Simulation summary

Q: What does RPBE give for an interstitial oxygen impurity at the (113) twin interface in C54 TiSi2 (areal solute density 1.4 atoms/nm², lattice parameters ordered a < b < c) (remark: not checked against measurements)?
A: The most-stable-site segregation energy, bulk TiSi2 same-site reference, negative when bound is -1.96 eV.